Ag3Au5Se4 in P-1
functional: HSE
calculated energy band gap: 1.65 eV

NH3Br in Cm
functional: HSE
calculated direct gap E_g^dir: 4.81 eV